With rev-vdW-DF2, we obtain for the reaction Mo(CH2CHCH2)Cp(CO)2* + O* → Mo(cyclo[CCHCHCHCH])(CH2CHCH2)(CO)2* + OH* on Mo(110) (remark: this method missed its lab check) an activation barrier from the separately adsorbed reactants of 1.62 eV.

Calculations on gaseous LuMe (name: methyllutetium) with binary-encounter-Bethe (BEB) theory on Hartree-Fock orbitals with an ωB97M-V threshold (remark: not checked against measurements; Hartree-Fock's electronic state may differ from DFT's) yield a peak total electron-impact ionization cross section of 8.53 Å² and an electron energy at the peak of the ionization cross section of 58 eV.

Calculations on the reaction Co(Me-amd)* → Co* + Me-amd* on Si-terminated CoSi2(111) (Me-amd: N,N'-dimethylacetamidinate) with harmonic transition-state theory on optB88-vdW//rev-vdW-DF2 (remark: the same calculation in rev-vdW-DF2 missed its lab check on barriers; no saddle was found on the path) yield a log10 of the forward rate constant in s⁻¹ (200 °C) of 2.1, a log10 of the forward rate constant in s⁻¹ (300 °C) of 4.0, a log10 of the forward rate constant in s⁻¹ (400 °C) of 5.4 and a log10 of the backward rate constant in s⁻¹ (300 °C, per site at unit coverages) of 7.7.

Calculations on Si at the Σ9 (221)[1-10] symmetric tilt grain boundary in fcc Ir (interstitial, 4.51 solute atoms per nm²) with PBEsol + spin-orbit coupling + Landauer transport (remark: the same calculation in r2SCAN missed its lab check on pure metals' clean boundaries; may not be converged) yield a specific resistance added to the clean boundary's of 0.052 fΩ m², a specific resistance of 0.724 fΩ m², a mean electron reflection probability of 57.5 % and a Landauer conductance per area of 0.7951 ×10¹⁵ S/m².

With HSE06-D3(BJ)//r2SCAN+rVV10, we obtain for MoO2Cl2 adsorbed on a full inhibitor layer of 1,2,4-triazole (bound by triazole + NH2* → C2H2N3* + NH3; 3.4 per nm²) on non-crystalline Si$_{3}$N$_{4}$ with 4.3 surface NH$_{2}$ and 4.3 surface NH per square nanometer (lateral cell area: 1.16 nm²) (remark: not checked against measurements; one patch of a glass that a learned potential made; the slab has a lower form) a molecular adsorption energy (negative if bound) of -1.33 eV.

With harmonic transition-state theory on RPBE//rev-vdW-DF2, we obtain for the reaction SiH2F2* → SiHF2* + H* on Si-terminated PtSi(011) (axes b < a < c) (remark: the reactant is unbound in this method, so this means little) a log10 of the forward rate constant in s⁻¹ (200 °C) of 8.8, a log10 of the forward rate constant in s⁻¹ (300 °C) of 9.3 and a log10 of the forward rate constant in s⁻¹ (400 °C) of 9.6.

With CCSD(T)//ωB97X-D3(BJ), we obtain for the gas-phase dissociative ionization e⁻ + Si(iPr)Cl2 → SiCl2⁺ + iPr + 2 e⁻ (remark: not checked against measurements) a thermochemical threshold energy at 0 K of 11.39 eV.

With PBEsol (partly with r2SCAN force constants) + T-matrix and Boltzmann transport, we obtain for a Ni interstitial in zinc-blende indium(III) phosphide (F$\bar{4}$3m, no. 216) (1 × 10²⁰ neutral defects per cubic centimeter) (remark: the same calculation in r2SCAN missed its lab check) a mean phonon-defect scattering rate (0.5 THz) of 0.048 ns⁻¹, a mean phonon-defect scattering rate (1 THz) of 3.0 ns⁻¹, a mean phonon-defect scattering rate (1.5 THz) of 73 ns⁻¹, a mean phonon-defect scattering rate (2 THz) of 62 ns⁻¹ and a mean phonon-defect scattering rate (3 THz) of 62 ns⁻¹.

With PW6B95-D3(BJ)//ωB97X-D3(BJ), we obtain for the gas-phase reaction HCl + Si(NH2)3 → H + SiCl(NH2)3 (second reactant: a molecular model of a K centre, which is a threefold Si with an unpaired electron; surface modeled: silicon nitride) (remark: not checked against measurements) a reaction enthalpy at 298 K of -66.3 kJ/mol.

With rev-vdW-DF2, we obtain for the MoOCl$_{4}$–MoSi$_{2}$(110) adsorption system (tetragonal substrate, molybdenum/silicon surface termination) a zero-point energy change on adsorption of 0 eV, a net Bader charge on the adsorbate of -1.46 e, a work function change on adsorption (one adsorbate per 1.25 nm²) of 1.39 eV and a highest harmonic wavenumber of the adsorbate of 640 cm-1.

With HSE06 on r2SCAN geometries, we obtain for an O atom (bonded to 3 In and 1 Zn at 1.92 to 2.28 Å) in amorphous In-Ga-Zn oxide (In:Ga:Zn = 10:1:1) (defect-free, quenched sample 1) (remark: such values missed their lab check; a learned potential made the glass) a quadrupole coupling C_Q of ¹⁷O of -2.80 MHz.

With r2SCAN+rVV10 on rescaled PBEsol geometries, we obtain for the (01$\bar{1}$4) hexagonal cobalt metal surface (P6$_{3}$/mmc, no. 194) (unreconstructed (0001) vicinal) (remark: not checked against measurements) a work function of 4.53 eV. When Co (phase not stated) is measured, the work function is 5 eV (clean surface in vacuum).

With r2SCAN on HSE06 geometries, we obtain for F on O's site next to Sn on Si's site in α-quartz SiO2 (P3221) (charge 0, spin 1/2, about C1 symmetry, nucleus: O with 1 Si at 1.59 Å and 1 Sn at 1.97 Å, 1.97 Å from the atom with the most spin) a quadrupole coupling eQVzz/h of ¹⁷O of -4.64 MHz and a net spin on the atom (in its Voronoi cell) of 0.097 electrons.

With HSE06 on r2SCAN geometries, we obtain for an O atom (bonded to 3 In; 3.95 Å from the defect) (the lower in coupling of 2 such) at interstitial H (charge +1; as a hydroxyl; nearest metals In at 2.6 Å, In at 2.6 Å, In at 2.7 Å, In at 3.1 Å and In at 3.3 Å) in In$_{2}$O$_{3}$ with an amorphous structure (remark: such values missed their lab check; a learned potential made the glass; the sign means little, as η is near 1) a quadrupole coupling C_Q of ¹⁷O of -3.11 MHz.

With PBE0-D3(BJ), we obtain for the gas-phase reaction ZnHF → Zn + HF (remark: not checked against measurements) a reaction enthalpy at 298 K of 61.3 kJ/mol and a reaction entropy at 298 K and 1 bar of 102 J/(mol K).

With rev-vdW-DF2, we obtain for acetylacetone (enol) adsorbed on bare cubic TaN(100), distorted (coverage 0.65 per nm², reacted: split into C5H7O (on Ta) and OH (on Ta), 1 C-O bond opened) (remark: the same calculation in r2SCAN+rVV10 missed its lab check; the thin slab distorts; the surface is metastable, as it has a lower form; other products may be lower) a reactive adsorption energy from the gas (negative if exothermic) of -3.55 eV.

Calculations on Co on a Sc site at the Σ3 (112)[1$\bar{1}$0] symmetric tilt grain boundary of L1_2-ordered Al$_{3}$Sc (substituting for Sc on the boundary plane, one solute atom per 1.64 nm²) with DFT (r2SCAN) (remark: not checked against measurements; the solute relaxes over 1 Å off that site) yield a segregation energy from a substitutional site in bulk Al3Sc (negative if bound) of -0.93 eV.

Calculations on gaseous FeOCl (name: chlorooxoiron) with B2GP-PLYP-D3(BJ)//ωB97X-D3(BJ) (remark: not checked against measurements; the double hybrid and the other functionals disagree; a ground state's spin is unsure; spin-contaminated) yield an adiabatic ionization energy of 11.28 eV.

With r2SCAN-D4//ωB97X-D3(BJ), we obtain for dissociative electron capture by gaseous SnCl$_{2}$I to give SnClI + Cl⁻ (remark: not checked against measurements) a thermochemical threshold energy at 0 K of -1.41 eV.

Calculations on a free-standing (111) slab, 0.45 nm thick, of cubic platinum (Fm$\bar{3}$m, no. 225) (2 ML thick) with RPBE on rescaled PBEsol geometries (remark: this method missed its lab check on elements' work functions) yield a work function of 5.48 eV.

With transition-state theory on ωB97M-V//r2SCAN+rVV10 (no better than guessing on published processes), we obtain for the initial uptake of HfCl4 after the inhibitor butanal (100 Pa; a layer with a one-molecule gap in each cell wherever it stays) on amorphous Si$_{3}$N$_{4}$ with 4.3 NH$_{2}$ and 4.3 NH per 100 Å² versus amorphous SiO$_{2}$ with 4.1 OH per 100 Å² (precursor partial pressure 10 Pa) (remark: r2SCAN+rVV10 missed its lab check on sticking probabilities; first steps on ideal surfaces, not a film's selectivity; one patch of a glass that a learned potential made; the slab has a lower form; this approach missed its lab check on selectivity) a log10 of the uptake rate on Si3N4 over that on SiO2 (150 °C) of 0.0, a log10 of the uptake rate on Si3N4 over that on SiO2 (250 °C) of 0.0 and a log10 of the uptake rate on Si3N4 over that on SiO2 (350 °C) of 0.0.

Calculations on an O vacancy near the interface of SiO$_{2}$ on Si$_{0.75}$Ge$_{0.25}$(001) strained to Si (0.9 Å into the Si0.75Ge0.25 from interface 1, total charge 0, reaction: Si-Si + H2 → Si-H + H-Si) with r2SCAN+rVV10 (remark: one path at one site in one model; the reactants have a lower arrangement; not checked against measurements) yield a forward barrier of 1.42 eV and a reaction energy (final less initial state) of -0.60 eV.

Calculations on the etch reaction MgCl2(s) + 2 PEt3(g) → MgCl2(PEt3)2(g) of bulk MgCl$_{2}$ crystal (R-3m) with r2SCAN+rVV10 yield an overall reaction energy per atom removed of 0.32 eV.

Calculations on Ru randomly substituted for Al in tetragonal Ru$_{2}$Al$_{3}$ (I4/mmm, no. 139) (defect-to-lattice-site ratio 3.0:100, corresponding to 5% of the aluminum positions) with DFT-PBEsol (remark: run without spin, though such a defect may be magnetic) yield a density of states at the Fermi level of 0.41 states/(eV atom).